Calculated properties

## 1T-hafnium diselenide (space group P3̄m1)
r2SCAN+rVV10 results
volume: 25 Å³/atom

## HfZrGe₂O₈ (space group I4̄), +1% biaxial strain in the (100) plane
MACE-MPA-0 (machine-learned potential) results
volume: 11 Å³/atom